Calculations on the reaction Ru(PhEt)(Et-chd) → C16H21Ru* + H* (by C-H scission; Ru(PhEt)(Et-chd) = (1-ethyl-1,4-cyclohexadiene)(ethylbenzene)ruthenium) on TiN(111), with a full layer of O in the places of the next N, and H on one O in three (0.93 nm² cell) with rev-vdW-DF2//r2SCAN+rVV10 (remark: not checked against measurements) yield a reaction energy with the products still adsorbed, referenced to the separated reactants of 1.13 eV.